First-principles data

K₂S₃ (potassium trisulfide) (No. 36) by TPSS -> hole conductivity effective mass (directional harmonic mean) 2.851 m_e
NaCuH₂O₂ (No. 5) by PBEsol -> hole conductivity effective mass (directional harmonic mean) 2.696 m_e
InB3N4 (Imm2) by r²SCAN+D3(BJ) (remark: doubtful: the gap is so narrow that the bands may be inverted) -> hole conductivity effective mass (directional harmonic mean) 0.556 m_e
MgZnO₂ (No. 156), +3% (0001) biaxial strain by GLLB-SC (remark: doubtful) -> hole conductivity effective mass (directional harmonic mean) 1.014 m_e
RbBe₂BO₃F₂ (No. 155), -2% [0001] uniaxial strain by mBJ -> hole conductivity effective mass (directional harmonic mean) 3.817 m_e
ScBi₃O₆ (No. 146) by PBE (remark: doubtful) -> hole conductivity effective mass (directional harmonic mean) 1.488 m_e
Li₅AgO₂S (No. 123) by PW91 -> hole conductivity effective mass (directional harmonic mean) 1.158 m_e
In₆P₅As (No. 21) by PBEsol -> hole conductivity effective mass (directional harmonic mean) 0.083 m_e